Simulation summary

DFT-PBEsol gives ordered Mg0.2Cd0.8Se in No. 82 a hole effective mass (harmonic mean over directions) of 0.223 m0, a Voigt–Reuss–Hill shear modulus of 15.24 GPa, a Hill-averaged Young's modulus of 41.57 GPa, an elastic stiffness coefficient c11 of 67.33 GPa and an elastic stiffness coefficient c12 of 40.27 GPa.

mBEEF gives NaLaSe2 in R-3m an atomic volume of 28.4 Å3/atom.